Task: estimate the r²SCAN+rVV10 result for the reaction Zn-O + H2O → Zn-OH + H-O of one molecule with one Zn-O bond in amorphous InGaZnO4 network (at one 1.89 Å bond picked as typical, with the attacked Zn bonded to 4 O, and the leaving O to 2 Ga and 1 Zn at angles of 114° and 128° to the bond, at the transition state) (remark: a learned potential made the glass; other bonds change too; the attacked bond doesn't fully break).
Answer: Bader charge on the attacked Zn atom 1.27 e, Bader charge on the leaving O atom -1.28 e, Bader charge q of the O from the incoming molecule -1.27 e and net Bader charge on the transferring H 0.62 e

Q: What does B2GP-PLYP-D3(BJ)//ωB97X-D3(BJ) give for the As(SH) + SH dissociation channel of the isolated As(SH)2 molecule (remark: not checked against measurements)?
A: The bond dissociation energy at 0 K is 2.51 eV.

Q: What does r²SCAN+rVV10 give for one H2 molecule in amorphous GeS2 network (at one cell's lowest site, centred 3.38 Å from the nearest atom of the undisturbed glass, closest contact H to S 3.24 Å) (remark: not checked against measurements; a learned potential made the glass)?
A: The ΔE_sol (free gas → dissolved state, negative if exothermic) is -0.11 eV and the E_sol(with ZPE) − E_sol(without ZPE) is 0.04 eV.

Task: estimate the HSE06 result for LaSn2 in Cmmm, no. 65 (r2SCAN structure, axes a < c < b).
Answer: ρ₀λ product along a (constant mean free path approximation) 15.8 ×10⁻¹⁶ Ω m², ρ₀λ product along b (constant mean free path approximation) 28.4 ×10⁻¹⁶ Ω m², resistivity–mean free path product for transport along c, constant-λ approximation 20.0 ×10⁻¹⁶ Ω m² and resistivity times electron mean free path (same λ for all states, from the directional mean of the conductivity) 20.2 ×10⁻¹⁶ Ω m²

Q: What does rev-vdW-DF2 give for the reaction NiCl2(g) + H2(g) → Ni(s) + 2 HCl(g) (remark: this method missed its lab check, putting depositions too far uphill)?
A: The ZPE-uncorrected reaction energy (electronic energies only) is -1.43 eV, the Δ_rG at 200 °C, p_i = 1 bar for every gas is -1.29 eV, the Δ_rG at 300 °C, p_i = 1 bar for every gas is -1.26 eV and the Δ_rG at 400 °C, p_i = 1 bar for every gas is -1.24 eV.

Q: What does harmonic transition-state theory on optB88-vdW//rev-vdW-DF2 give for the reaction cyclo[CH(SiI3)CHCHCHCH]* → cyclo[CH(SiI2)CHCHCHCH]* + I* on Si-terminated hexagonal MoSi2(10-11) (remark: the same calculation in rev-vdW-DF2 missed its lab check on barriers)?
A: The base-10 logarithm of the forward reaction rate constant in s⁻¹ at 200 °C is 6.5, the base-10 logarithm of the forward reaction rate constant in s⁻¹ at 300 °C is 7.6, the base-10 logarithm of the forward reaction rate constant in s⁻¹ at 400 °C is 8.4 and the log10 of the reaction probability per gas-surface collision at 300 °C is 0.0.

Q: What does r²SCAN ΔSCF on r²SCAN+rVV10 geometries give for a Cl atom (in Cl4Mo; bonded to Mo, and to Hf of the surface; Cl-Mo 2.61 Å, Cl-surface Hf 2.57 Å) of the adsorbed product of the step O-H* + MoCl5 → O-MoCl4* + HCl on HfO2(-111) (monoclinic, hydroxylated, 2.3 terminal OH nm⁻² + 2.3 bridging OH nm⁻²) (coverage 0.76 per nm²) (remark: its lab check passed, but had no case like this; the product may have lower forms)?
A: The Cl 2p3/2 binding energy (referenced to the vacuum level of the adsorbate-free surface, calibrated to one measured line) is 203.37 eV.

Task: estimate the CCSD(T)//ωB97X-D3(BJ) result for the gas-phase ion-pair formation e⁻ + GeH2Me2 → GeHMe2⁺ + H⁻ + e⁻ (remark: not checked against measurements).
Answer: 0 K thermochemical limit for the reaction 9.71 eV